Calculated properties

r2SCAN predicts that Al2InGa3As6 [P31m, trigonal] (+1.6% biaxial strain parallel to (0001)) has a lowest zone-center optical phonon frequency (negative if imaginary) of 59.60 1/cm. PBE predicts that Zr2CN [P-3m1, trigonal] has a lowest zone-center optical phonon frequency (negative if imaginary) of 177.8 1/cm. PET-OMat-S (machine-learned potential) gives YSc2N3 [Cmcm, orthorhombic] (under uniaxial strain of -0.75% in the [010] direction) a lowest zone-center optical phonon frequency (negative if imaginary) of 127.5 1/cm. PBEsol gives cristobalite-type BPO4 [I-4] a lowest zone-center optical phonon frequency (negative if imaginary) of 225.3 1/cm. MACE-MPA-0 (machine-learned potential) predicts that ScNbIr6B [F-43m, cubic] has a lowest zone-center optical phonon frequency (negative if imaginary) of 83.86 1/cm. PET-OMat-S+D3(BJ) (machine-learned potential) predicts that a 2D sheet of ordered Bi2S1.5Te1.5 has a lowest zone-center optical phonon frequency (negative if imaginary) of 32.60 1/cm. SevenNet-0 (machine-learned potential) gives SrHfRu6Si4 [P6/mmm, hexagonal] a lowest zone-center optical phonon frequency (negative if imaginary) of -117.6 1/cm. SevenNet-0 (machine-learned potential) predicts that Sn6PbSi3 [Cm] has a lowest zone-center optical phonon frequency (negative if imaginary) of 37.90 1/cm. PBEsol predicts that polar orthorhombic zirconium(IV) oxide (-1% biaxial strain parallel to (100)) has a lowest zone-center optical phonon frequency (negative if imaginary) of 129.7 1/cm, a direction-averaged optical dielectric constant of 5.531 and a direction-averaged n(0) of 2.352. Experiment gives unstrained ZrO2 (phase not stated) an electronic permittivity of 4.8 (refractive index squared) and a refractive index of 2.19 (average index). PBEsol predicts that a 2D sheet of Sb2SeTe2 (uniaxial strain εxx = +0.5%, x ∥ shortest lattice vector) has a lowest zone-center optical phonon frequency (negative if imaginary) of 50.38 1/cm. PET-OMat-S (machine-learned potential) predicts that Y2ScInN4 [R3m] has a lowest zone-center optical phonon frequency (negative if imaginary) of 85.68 1/cm. MACE-MPA-0 (machine-learned potential) predicts that CdSn2Se2Te [Imm2] has a lowest zone-center optical phonon frequency (negative if imaginary) of -48.80 1/cm. PET-OMat-S (machine-learned potential) predicts that Hg2Mg3S2Se3 [R3m] has a lowest zone-center optical phonon frequency (negative if imaginary) of 23.51 1/cm. MACE-MPA-0 (machine-learned potential) predicts that Ni6ZnAlC2 [P4/mmm, tetragonal] has a lowest zone-center optical phonon frequency (negative if imaginary) of 59.88 1/cm. PBE gives NbSiC2 [P63mc] a lowest zone-center optical phonon frequency (negative if imaginary) of 84.23 1/cm. PBE predicts that cubic BaSnO3 [Pm-3m] (+2.4% biaxial strain in the (110) plane) has a lowest zone-center optical phonon frequency (negative if imaginary) of 94.01 1/cm.